First-principles data

Calculations on a bilayer of α-In2Se3-type In2S3 (fourfold side up) on α-In2Se3-type In2S3 (fourfold side down) in AbBcA AcBbA stacking (at -2% biaxial strain, sites lettered from the bottom, anions in capitals) with HSE06-D3(BJ) on r2SCAN+rVV10 geometries (remark: not checked against measurements; a layer's own planes slip at some shifts, so it may keep its form only by symmetry; sensitive to the layer spacing, which this method didn't relax) yield an energy referenced to the AbBcA BaCcB stacking order of 127.27 meV per unit cell.
Calculations on a bilayer of α-In2Se3-type In2Te3 (fourfold side up) on α-In2Se3-type In2Te3 (fourfold side down) midway between AbBcA BaCcB and AbBcA CbAaC stacking (atomic planes listed from the bottom, A/B/C for anions and a/b/c for cations) with r2SCAN+rVV10 (remark: not checked against measurements; a layer's own planes slip at some shifts, so it may keep its form only by symmetry) yield an energy referenced to the AbBcA BaCcB stacking order of 27.25 meV per unit cell and a vertical separation between the closest atomic planes of neighboring layers of 3.399 Å.